HSE06 band edges on the r²SCAN+rVV10 line-up predicts that a shorted capacitor of polar (Pca21) Hf0.5Zr0.5O2 (001) on Ti-ended TiN(111) and under Ir(111) (8 cation planes thick, ordered alloy, rock-salt TiN and fcc Ir strained to fit the film, abrupt single-domain model, polarization counted from cubic fluorite, polarized toward the top interface) (remark: this method missed its lab check; the top electrode is strained by up to 6.9%) has an n-type Schottky barrier with polarisation pointing away from the interface of 1.58 eV, an electron SBH at the interface on the head side of the polarization vector of 3.37 eV, a p-type SBH (polarization away from the interface) of 4.23 eV and an EF − EV at the interface that the polarisation points towards of 2.45 eV. G0W0@ωB97X-D3(BJ)//ωB97X-D3(BJ) predicts that gaseous TeMeCl (name: chloro(methyl)tellurium) has a binding energy of occupied level 1 counted down from the HOMO, degenerate levels counted once of 8.2 eV. r²SCAN+rVV10 predicts that WCl5 adsorbed on hydroxylated bixbyite Y2O3(111), with 3.1 bridging OH per nm² (coverage 0.52 per nm², intact) (remark: at best metastable, as a reacted form is lower in r2SCAN+rVV10; a bond of the surface opens) has a deformation energy of the surface of 2.41 eV, a deformation energy of the adsorbate of 1.88 eV, an interaction energy of adsorbate and substrate frozen in their adsorbed geometries of -8.42 eV, a dispersion component of the adsorption energy from the nonlocal correlation functional of -0.55 eV, a ΔE_ZPE on adsorption of 0.03 eV and a highest harmonic vibrational frequency of the adsorbate of 370 1/cm. r²SCAN-D4/SMD//B3LYP-D4 predicts that Si-O bond cleavage in Si(OH)2-O of ring Si(OH)2O(SiH2O)4 by H3PO4 in water (SiO2 cluster model) (3 additional explicit water molecules, 1 M etchant, associative mechanism) (remark: this method missed its lab check) has a ΔG for forming the first intermediate, an adduct, from the separate reactants at 25 °C of 37.2 kJ mol⁻¹. r²SCAN+rVV10 gives the etch step *OH + *OH → *O + H2O(g) (H2O forming from OH and a neighbouring OH; once the site has reacted with 2 HF) on clean (10-10) face of ZnO in the wurtzite structure (cell area 1.34 nm²) (remark: the initial surface may have a lower form) a vacuum-referenced highest occupied eigenvalue of the slab prior to the step of -6.20 eV and an E_LUMO (slab, before reaction, vs. vacuum) of -4.95 eV. r²SCAN+rVV10 on rescaled rev-vdW-DF2 geometries gives subsurface interstitial F under the Ni/Si-terminated NiSi(010) surface (axes b < a < c, the most weakly bound atom of an adsorbed layer of 10.4 F atoms/nm² (6 per cell), with the others left on the surface, most stable site up to 2.15 Å deep) (remark: the same calculation in rev-vdW-DF2 missed its lab check on pure metals; a whole plane shifted sideways, so it may depend on the slab's size; metastable, as a structure with a displaced host atom lies lower; reference state: metastable, as a structure with a displaced host atom lies lower) an energy referenced to fluorine adsorbed on the surface of 3.57 eV. r²SCAN+rVV10 predicts that the reaction GeH2(g) + H* → GeH3* (insertion in a surface bond) at a surface Sn atom next to Ge on hydrogen-terminated Ge(001)-2×1 surface (2.56 nm² supercell) has a ZPE contribution to the adsorption energy of the precursor state before reaction of 0.09 eV and a zero-point correction to ΔE_rxn, from the separated reactants to the product of 0.16 eV. HSE06 ΔSCF on HSE06+D3(BJ) geometries predicts that an S atom (bonded to 3 Mo at 2.35 to 2.37 Å; 3.1 Å from the defect's centre; 1.5 Å into the monolayer MoS2 from the other interface) at an S vacancy (charge -1; spin moment 1 μB; 1.5 Å into the monolayer MoS2 from the interface) in a stack of 1L MoS2 covered by amorphous HfO2 (remark: atoms' shifts narrowly missed their lab check; one small model of the interface; the mean of any spin-split line) has a S 2p core-level shift relative to the same atom in the defect-free structure of -0.49 eV. r²SCAN on r²SCAN+rVV10 geometries predicts that a Cl atom (in Cl2OW; bonded to W) of reacted WOCl4 (split into Cl2OW (on Rh) and 2 × Cl (on Rh)) on clean (111) surface of rhodium (surface concentration Γ = 1.01 nm⁻²) (remark: other products may be lower) has a Bader charge on Cl in the ground state of -0.51 e, a Bader charge of Cl with the core hole (hole charge included) of 0.04 e and an adsorbate Bader electron gain in the core-hole state (overstates charge transfer) of 0.83. HSE06 on r²SCAN geometries predicts that an In atom (bonded to 5 O; 3.59 Å from the defect) at interstitial H (charge +1; as a hydroxyl; nearest metals Zn at 2.3 Å, In at 2.4 Å, In at 2.6 Å, In at 2.7 Å and In at 3.5 Å) in a-InGaZnO (In:Ga:Zn = 3:2:1) (remark: such values missed their lab check, which had only other elements; a learned potential made the glass) has a quadrupole coupling constant C_Q of ¹¹⁵In of 165 MHz. DFT-LDA gives (Li, Si) co-doped layered hexagonal GaN with 2.08% Li and 4.17% Si on the cation sites, layers held flat (zero external stress, random alloy modelled by one Ga45Si2LiN48 SQS) (remark: not checked against measurements) a ΔE vs. wurtzite (B4) of 463.1 meV per formula unit. ωB97M-V//r²SCAN+rVV10 predicts that Ta(NMe2)5 adsorbed on aminated monoclinic HfO2(001), with 3.8 bridging NH2 and 3.8 bridging OH per nm² (not dissociated, surface concentration 0.95E14 cm-2) (remark: not checked against measurements; the surface is metastable, as it has a lower form) has an adsorption energy, negative when adsorption is favourable of -1.28 eV. ωB97M-V//r²SCAN+rVV10 gives the reaction O-AlMe(OiPr)* + O3 → O-AlMe(OCMe2-OOOH)* (oxidant's insertion; following O-H* + AlMe2(OiPr) → O-AlMe(OiPr)* + CH4; the grafted Al is bonded to one O and one OH of the surface) on (0001)-oriented α-Al2O3 with a hydroxylated surface, 15.3 bridge-bonded OH per nm² (1.37 nm² supercell) (remark: not checked against measurements; a barrierless path may exist; a higher saddle may lie on the way; a lower path may exist; a spin crossing wasn't calculated; one determinant describes ozone poorly) a transition state energy with respect to the isolated reactants of 0.12 eV and a reverse barrier of 2.91 eV. ωB97M-V//ωB97X-D3(BJ) gives gaseous WHEt5 (name: pentaethylhydridotungsten) a proportion of W 5d character in the extra electron's orbital at the rearranged anion geometry of 86 %, a proportion of H 1s character in the extra electron's orbital at the rearranged anion geometry of 9 % and an excess-electron orbital RMS radius, rearranged anion of 1.6 Å. r2SCAN meta-GGA gives N on Se's site next to Re on W's site in 2H-WSe2 [P63/mmc] (2H polytype, at the measured lattice, charge 0, Cs symmetry, local vibrational mode: the 4th highest of 4, mostly of atoms other than the defect's N, in a phonon gap) (remark: its lab check passed, but had no case like this) a harmonic wavenumber ν̃ of 167 1/cm. r2SCAN meta-GGA gives an In atom (with a share of the trapped electrons; neighbours O at 2.09, 2.16, 2.31 and 2.54 Å; nearest metal In at 2.83 Å; 4.63 Å from the defect) at interstitial H (charge -1; as a hydroxyl; nearest metals In at 2.6 Å, Ga at 2.6 Å, In at 2.7 Å, Ga at 2.8 Å and In at 2.8 Å) in amorphous In-Ga-Zn oxide (In:Ga:Zn = 2:3:1) (remark: not checked against measurements; a learned potential made the glass; metals trap two of the electrons, and in HSE06 such forms are almost never as stable as charge +1; includes a lasting rearrangement of the glass; without the cell's charged background, about 0.2 eV higher per unit of positive charge; with the core hole its sign may differ) an initial-state indium 1s core-electron binding energy minus its mean value in the film without defects of 0.39 eV and an initial-state contribution to the In 1s binding energy shift, referenced to the same atom with no defect present of 0.11 eV.